Q: What does HSE06@PBE give for orthorhombic TaNaO3 [Pnma] (under 8 GPa)?
A: The calculated direct band gap is 4.834 eV.
Experimentally, TaNaO3 (orthorhombic perovskite, Pnma) at ambient pressure has a band gap of 4.0 eV.

Task: estimate the PET-OMat-S (machine-learned potential) result for Sn2GeC7 [Imm2] (remark: without LO-TO splitting).
Answer: maximum zone-center phonon frequency (no LO-TO splitting) 1084 1/cm

Q: What does DFT-PBEsol give for TaBiBa2O6 [Pmm2]?
A: The lowest optical phonon frequency at Γ (imaginary shown as negative) is 33.06 1/cm, the one-third of the trace of the high-frequency dielectric tensor is 4.840 and the directionally averaged long-wavelength refractive index is 2.200.

Q: What does DFT (LDA) give for Ga2In2P3As [R3m] (uniaxial strain ∥ [0001]: +2%)?
A: The cell volume per atom is 23 A^3/atom.

Q: What does DFT-PBE give for ilmenite-type ZnSiO3?
A: The ΔE relative to C2/m is -75.27 meV per atom.

Task: estimate the rVV10 result for CuH4CoO4 [P-1].
Answer: maximum first-shell bond length around copper 2.030 Å

Q: What does PET-MAD-S 1.6 (machine-learned potential) give for LiCs2AsBr6 [P4/mmm]?
A: The bulk modulus is 18 GPa.

Task: estimate the hybrid DFT (HSE06) result for alpha-BeI2 [Ibam] (+1.6% uniaxial strain along [001]).
Answer: calculated direct band gap 4.940 eV

Task: estimate the DFT (r2SCAN) result for Mg3P2 [Pn-3m].
Answer: calculated band gap 1.4 eV
Experiment gives Mg3P2 (Ia-3) a band gap of 1.6 eV (approximate value).

Task: estimate the DFT-PBE result for Pb2CGe [P3m1].
Answer: calculated band gap 0.0 eV

Task: estimate the HSE06@PBE result for AlGaInN3 [P3m1].
Answer: calculated band gap 1.9 eV

Task: estimate the DFT-PBEsol result for FeSc2CaO6 [R-3].
Answer: density 4.045 g/cm3, avg. NN distance rNN 1.965 Å, unit-cell edge length a 5.485 Å, lattice constant c 13.32 Å and average Sc-site bond length (6 nearest neighbors) 2.132 Å